{"compound": "bare W(110)", "system": "reaction Hf(MeCp)2Me(OMe) → C14H19HfO* + H* (by C-H scission; Hf(MeCp)2Me(OMe) = methoxo(methyl)bis(methylcyclopentadienyl)hafnium), 1.13 nm² cell", "method": "r2SCAN+rVV10", "remark": "crowded by its periodic images", "C–H separation at the saddle point for the bond that breaks [Å]": 1.48, "lower bound on the imaginary frequency along the reaction coordinate at the transition state [cm⁻¹]": 1054, "zero-point energy correction to the transition-state energy relative to the separated reactants [eV]": -0.26}
{"compound": "Si–O bond cleavage in Si(OSiH3)(OH)2-OSiH3 (a cluster model of SiO2) by HF2⁻ in aqueous solution", "system": "plus 3 explicit H2O, etchant conc. 1 M, proceeding associatively", "method": "LC-ωPBE-D3(BJ)/SMD//B3LYP-D4", "remark": "this method missed its lab check; the change with temperature is unreliable", "log10 of the Eyring rate constant per bond (s⁻¹) at 80 °C and 1 M etchant": 3.0}
{"compound": "the reaction cyclo[C(C(C)(CH2))CH(O)CC(C)CHCH]* → CH2C(C)CCHCHC(C)CCHO* on Ru(0001)", "method": "r2SCAN+rVV10//rev-vdW-DF2", "remark": "the same calculation in rev-vdW-DF2 missed its lab check", "Ea from the adsorbed reactant [eV]": 0.47}
{"compound": "single Co adatom on free-standing pristine graphene under 2% biaxial tensile strain", "system": "transition state for permeation through the layer", "method": "r2SCAN+rVV10", "distance of the atom from the monolayer mid-plane [Å]": 0.25, "Bader charge of Co [e]": 0.78, "Hirshfeld-partitioned spin magnetization on Co [μ_B]": 0.88, "N↑ − N↓ [μ_B]": 1, "minimum Co–C separation [Å]": 1.74, "ΔE_def(sheet) [eV]": 10.55}
{"compound": "amorphous SiO2 with 4.1 OH per nm²", "system": "etch step (*O)3Si(OH) + HF(g) + MeOH(g) → (*O)3SiF + CH3OH(g) + H2O(g) (HF replacing OH, with MeOH as the proton's relay), at a site where one Si atom starts bonded to O at 1.59, O at 1.61, O at 1.64, O at 1.65 Å, 1.45 nm² cell", "method": "r2SCAN+rVV10", "remark": "one patch of a glass that a learned potential made; one site of one small amorphous model; the surface is metastable, as it has a lower form", "equilibrium length of the newly formed Si-F bond in the optimized product structure [Å]": 1.56}
{"compound": "molecular O2 at an interstitial site in a-In-Ga-O (In:Ga atomic ratio 1:5)", "system": "EF = E_CBM, with respect to O2(g), site bordering a void, geometry at charge 0: spin-triplet O2, both O atoms without metal bonds", "method": "HISS", "remark": "a learned potential made the glass; not checked against measurements, and a related check on crystals missed; without dispersion; one site in one model", "energy required to form the defect in charge state 0 [eV]": 0.78, "energy required to form the defect in charge state -1 [eV]": -0.69}
{"compound": "Si(111):H with one H per top Si", "system": "etch step (*Si)SiH3 + HCl(g) → *SiH + SiH3Cl(g) (HCl breaking the last Si-Si back bond), A = 1.15 nm² per surface cell", "method": "rev-vdW-DF2//r2SCAN+rVV10", "remark": "r2SCAN+rVV10 missed its lab check on barriers", "Ea from the adsorbed state [eV]": 1.31, "transition state energy with respect to the separated reactants [eV]": 1.18, "activation energy of the reverse reaction, measured from the adsorbed products [eV]": 1.89, "max_(i<j) (Ej − Ei) along the reaction path, including desorption [eV]": 1.31}
{"compound": "ZrSiO4", "space_group": "I41/amd", "system": "Cl on O's site", "method": "r2SCAN with HSE06 band edges", "remark": "such peaks were too low in GaN; this method missed its lab check on levels", "emission maximum assuming radiative hole capture by a center of charge -1 [eV]": 3.12}
{"compound": "Rh(CO)3 + H channel of gas-phase RhH(CO)3 dissociation", "method": "r2SCAN-D4//ωB97X-D3(BJ)", "remark": "not checked against measurements", "BDE at 0 K [eV]": 2.96}
{"compound": "diffusion of the Co self-interstitial along the coincidence interface of B20 CoSi(001) with bcc Ta(110)", "system": "6:15 lattice match, 1° rotation, strains of 2.7% and -3.2% in Ta", "method": "DFT (PBEsol)", "remark": "the same calculation in r2SCAN missed its lab check; an idealized interface; not relaxed in its magnetic state; the interface was relaxed in a higher electronic state", "segregation energy relative to the same defect in bulk CoSi (negative = favourable) [eV]": -4.55}
{"compound": "C", "space_group": "Fd-3m", "system": "lithium at a substitutional site (LiC), neutral defect with 3 unpaired electrons", "method": "DFT (r2SCAN)", "off-centre shift of lithium relative to the lattice site [Å]": 0.10}
{"compound": "substrate-free HfO2 film 6 cation layers thick, cut parallel to the (100) plane of the monoclinic P21/c crystal", "system": "biaxially strained by +1.5%, no adsorbates", "method": "r2SCAN+rVV10", "remark": "not checked against measurements", "layer-averaged bond length for cation layer 1 (layer 1 outermost, both faces averaged) [Å]": 2.076, "layer-averaged bond length for cation layer 2 (layer 1 outermost, both faces averaged) [Å]": 2.130, "layer-averaged bond length for cation layer 3 (layer 1 outermost, both faces averaged) [Å]": 2.135}
{"compound": "non-crystalline Ga-Zn oxide of metal composition Ga:Zn = 1:2", "system": "O atom (bonded to 1 Ga and 3 Zn; 3.94 Å from the defect) at an O vacancy holding one H (charge +1; as H on metal; the missing O was bonded to 2 Ga and 1 Zn; nearest metals Ga at 1.8 Å, Zn at 1.9 Å, Zn at 2.5 Å, Ga at 3.2 Å and Zn at 3.6 Å)", "method": "LAK on r2SCAN geometries", "remark": "such values missed their lab check; a learned potential made the glass; includes a lasting rearrangement of the glass", "¹⁷O quadrupolar coupling constant C_Q [MHz]": -0.88}
{"compound": "formation of CH3CH(CH3)CH3* and RuCl3* from Ru(CH3CH(CH2)CH3)Cl3* and H* on the Al termination of RuAl(100)", "method": "r2SCAN+rVV10//rev-vdW-DF2", "remark": "the same calculation in rev-vdW-DF2 missed its lab check; a lower minimum lies just before the saddle", "activation energy relative to the separately adsorbed reactants [eV]": 0.35}
{"compound": "aluminum adatom on the L1_2-type Al3Lu(100) face terminated by both aluminum and lutetium", "system": "ideal bulk truncation, energetically most favorable termination", "method": "RPBE", "remark": "the same calculation in r2SCAN missed its lab check on pure metals' adatoms", "diffusion barrier Em [eV]": 0.10, "Q (E_f + Em) for the stoichiometric crystal at 300 °C [eV]": 1.08}
{"compound": "reaction Co(tmeda)(C2H5)Cl* + H* → Co(tmeda)Cl* + C2H6* on Al/Co-terminated CoAl(110)", "system": "tmeda: tetramethylethylenediamine", "method": "rev-vdW-DF2", "remark": "this method puts whole depositions too far uphill; the program warned about an electronic state", "reaction energy for separately adsorbed reactants and products [eV]": -0.67}